Calculated properties

* monoclinic hafnium(IV) oxide, H_i-La_Hf associate, C1 geometry, q = -2: r2SCAN meta-GGA mean distance from H to 2 Hf neighbours (for the defect's H, 96-site cell, one k-point) 2.078 Å, net spin moment 0 μB